DFT results

[optB88-vdW//r2SCAN+rVV10] bare Ru(0001), reaction HfCl4 → HfCl3* + Cl* at a full inhibitor layer of hexanethiol (bound by HexSH → C6H13S* + ½ H2; 5.7 per nm²), less one molecule per cell,, 1.57 nm² cell (remark: not checked against measurements; the inhibitors move aside, over an unknown barrier): energy change of reaction from isolated reactants to adsorbed products = -0.86 eV
[optB88-vdW//rev-vdW-DF2] the reaction MoO(Cp)* → MoO* + (Cp)* on Mo(110) (remark: this method puts whole depositions too far uphill): ΔE_rxn (species adsorbed separately) = 0.35 eV